Simulation summary

According to PBE, MgLi (R-3m) has a volume per atom of 21.1 Å3/atom.